DFT results

HSE06 run on cubic Br6 Co1 K2 Li1 (space group Fm-3m) finished: calculated least direct gap = 1.88 eV
r²SCAN run on orthorhombic Ba1 Ni1 P2 (space group Cmcm) finished: volume = 31.4 Å³/atom
r²SCAN run on Li3MnSb2 (space group Ibam) finished: volume = 21.1 Å³/atom
r²SCAN run on ScZrTaB6 (space group P6mm) finished: net moment = 0.00 μB/atom
r2SCAN+U run on cubic Co1 O2 (space group Pa-3) finished: density = 5.32 g/cm³, energy above competing phases = 197 meV/atom
r²SCAN run on orthorhombic B2 Cr1 W3 (space group Fmm2), no spin finished: shear modulus = 179 GPa, Young's modulus = 456 GPa
r²SCAN run on monoclinic Au1 Mg7 (space group C2/m) finished: volume = 21.0 Å³/atom
r²SCAN run on cubic Cu1 Ga6 Th2 (space group Fm-3m) finished: energy of formation = -0.47 eV/atom